DFT results

Task: estimate the r2SCAN+rVV10 result for CoAl$_2$Se$_4$ [P2$_1$/c].
Answer: density 4.51 g/cm^3, energy relative to the most stable decomposition products 10 meV/atom and cohesive energy 4.11 eV atom⁻¹

Task: estimate the r2SCAN+rVV10 result for Pd2SeS [Pmc21].
Answer: density 7.27 g/cm^3, energy relative to the most stable decomposition products 3 meV/atom and cohesive energy 4.09 eV atom⁻¹

Task: estimate the r²SCAN result for In$_2$MoO$_3$ [P1].
Answer: density 6.75 g/cm^3, energy relative to the most stable decomposition products 49 meV/atom, cohesive energy 4.68 eV atom⁻¹ and DOS at the Fermi level 0.20 per eV per atom

Q: What does r²SCAN give for Sr$_2$LaTi$_3$H$_3$O$_6$ [P6$_3$/mmc]?
A: The density is 5.01 g/cm^3, the energy relative to the most stable decomposition products is 76 meV/atom, the cohesive energy is 5.51 eV atom⁻¹ and the DOS at the Fermi level is 0.16 per eV per atom.

Experimentally, MnO (Fm-3m) has a density of 5.39 g/cm³ (single crystal, 298 K).
Task: estimate the r2SCAN+U result for NiAs-type manganese monoxide [P6$_3$/mmc].
Answer: density 5.34 g/cm^3 and energy relative to the most stable decomposition products 106 meV/atom

Task: estimate the r²SCAN result for Sr$_9$Sm$_6$Al$_6$Tc$_4$O$_{35}$ [Immm].
Answer: density 6.39 g/cm^3

Q: What does r2SCAN+rVV10 give for Ru$_3$S$_5$F$_2$ [R-3]?
A: The density is 5.83 g/cm^3, the energy relative to the most stable decomposition products is 98 meV/atom and the cohesive energy is 4.67 eV atom⁻¹.

Task: estimate the r2SCAN+rVV10 result for Sn3Se7 [P1].
Answer: density 5.69 g/cm^3, energy relative to the most stable decomposition products 10 meV/atom and cohesive energy 3.32 eV atom⁻¹

Task: estimate the r2SCAN+rVV10 result for TlAgSn2Te2 [P3m1].
Answer: density 6.42 g/cm^3, energy relative to the most stable decomposition products 131 meV/atom, cohesive energy 3.01 eV atom⁻¹ and DOS at the Fermi level 0.07 per eV per atom

Q: What does rev-vdW-DF2 give for Ge2Te3 [R-3m]?
A: The density is 6.44 g/cm^3, the energy relative to the most stable decomposition products is 49 meV/atom and the DOS at the Fermi level is 0.60 per eV per atom.

Task: estimate the r2SCAN+rVV10 result for Cu$_5$Te$_2$F [P321].
Answer: density 6.82 g/cm^3, energy relative to the most stable decomposition products 25 meV/atom, cohesive energy 3.69 eV atom⁻¹ and DOS at the Fermi level 0.04 per eV per atom

Task: estimate the r²SCAN result for Fe$_4$CoPd$_6$Pt$_7$ [Amm2].
Answer: density 14.66 g/cm^3, energy relative to the most stable decomposition products 1 meV/atom, cohesive energy 5.11 eV atom⁻¹ and DOS at the Fermi level 0.57 per eV per atom

Q: What does r2SCAN+rVV10 give for Ni$_9$Cu$_3$Ge$_{10}$Si$_2$ [Pm]?
A: The density is 7.77 g/cm^3, the energy relative to the most stable decomposition products is 68 meV/atom, the cohesive energy is 4.64 eV atom⁻¹ and the DOS at the Fermi level is 0.34 per eV per atom.

Q: What does r2SCAN+U give for ZnNi$_2$ZrO$_5$ [Cmcm]?
A: The density is 6.06 g/cm^3 and the energy relative to the most stable decomposition products is 267 meV/atom.

Q: What does r²SCAN give for Au$_2$IrO$_3$ [C2/m]?
A: The density is 12.44 g/cm^3, the energy relative to the most stable decomposition products is 192 meV/atom, the cohesive energy is 4.07 eV atom⁻¹ and the DOS at the Fermi level is 0.33 per eV per atom.

Task: estimate the r²SCAN result for Ti4Ru3Cu3 [P21/m].
Answer: density 8.31 g/cm^3, energy relative to the most stable decomposition products 12 meV/atom, cohesive energy 5.46 eV atom⁻¹ and DOS at the Fermi level 0.31 per eV per atom

Q: What does r²SCAN give for NaV2O4 [Pnma]?
A: The density is 4.50 g/cm^3, the energy relative to the most stable decomposition products is -20 meV/atom, the cohesive energy is 5.68 eV atom⁻¹ and the DOS at the Fermi level is 0.30 per eV per atom.

Q: What does r²SCAN give for SrZr$_2$NbN$_5$ [Cmc2$_1$]?
A: The density is 6.06 g/cm^3, the energy relative to the most stable decomposition products is -29 meV/atom and the cohesive energy is 6.40 eV atom⁻¹.

Q: What does r²SCAN give for Tl$_4$O(CO$_3$) [P2$_1$/m]?
A: The density is 8.20 g/cm^3 and the cohesive energy is 4.04 eV atom⁻¹.

Task: estimate the r²SCAN result for Ga3Al2N5 [P-6m2].
Answer: density 4.61 g/cm^3, energy relative to the most stable decomposition products 260 meV/atom and cohesive energy 4.75 eV atom⁻¹

Task: estimate the r²SCAN result for Mn2Pd6B [P4/mmm].
Answer: density 9.75 g/cm^3, energy relative to the most stable decomposition products 34 meV/atom, cohesive energy 4.56 eV atom⁻¹ and DOS at the Fermi level 0.20 per eV per atom

Q: What does r²SCAN give for Co3WN5 [P3m1]?
A: The density is 7.72 g/cm^3, the energy relative to the most stable decomposition products is 96 meV/atom, the cohesive energy is 5.19 eV atom⁻¹ and the DOS at the Fermi level is 0.24 per eV per atom.

Q: What does r²SCAN give for Co2TaO6 [P42/mnm]?
A: The density is 7.55 g/cm^3, the energy relative to the most stable decomposition products is 71 meV/atom, the cohesive energy is 5.70 eV atom⁻¹ and the DOS at the Fermi level is 0.29 per eV per atom.

Task: estimate the r²SCAN result for Sn$_2$GeSi [R3m].
Answer: density 5.03 g/cm^3, energy relative to the most stable decomposition products 76 meV/atom and cohesive energy 3.69 eV atom⁻¹

Q: What does r²SCAN give for Ca2FeCuAs2 [P-6m2]?
A: The density is 4.74 g/cm^3, the energy relative to the most stable decomposition products is 164 meV/atom, the cohesive energy is 3.82 eV atom⁻¹ and the DOS at the Fermi level is 0.09 per eV per atom.

Q: What does PBEsol give for full-Heusler Co$_2$FeGa?
A: The density is 9.03 g/cm^3, the energy relative to the most stable decomposition products is -22 meV/atom and the DOS at the Fermi level is 0.26 per eV per atom.

Q: What does r²SCAN give for Ru$_3$O$_8$ [R3]?
A: The density is 6.00 g/cm^3, the energy relative to the most stable decomposition products is 165 meV/atom, the cohesive energy is 4.60 eV atom⁻¹ and the DOS at the Fermi level is 0.49 per eV per atom.

Task: estimate the r2SCAN+rVV10 result for Ti$_2$SnO$_6$ [Pbcn].
Answer: density 5.37 g/cm^3, energy relative to the most stable decomposition products 12 meV/atom and cohesive energy 6.27 eV atom⁻¹

Task: estimate the r2SCAN+rVV10 result for Sc3InSe6 [C2/c].
Answer: density 4.96 g/cm^3, energy relative to the most stable decomposition products 12 meV/atom and cohesive energy 4.79 eV atom⁻¹

Q: What does r²SCAN give for MgGaNOF6 [Ima2]?
A: The density is 2.96 g/cm^3, the energy relative to the most stable decomposition products is -19 meV/atom and the cohesive energy is 4.21 eV atom⁻¹.

Q: What does r2SCAN+rVV10 give for TiIrAs [Pnma]?
A: The density is 11.62 g/cm^3, the energy relative to the most stable decomposition products is 152 meV/atom, the cohesive energy is 5.99 eV atom⁻¹ and the DOS at the Fermi level is 0.20 per eV per atom.

Task: estimate the r2SCAN+rVV10 result for Mn3RuSb4 [P-3m1].
Answer: density 7.53 g/cm^3, cohesive energy 3.76 eV atom⁻¹ and DOS at the Fermi level 0.457 per eV per atom